First-principles data

Al6MoWCo4 [I4/mmm]
functional: vdW-DF-C09
theoretical band gap: 0.00 eV

ZrIrLiAl [F-43m]
functional: HSE12s
theoretical band gap: 0.00 eV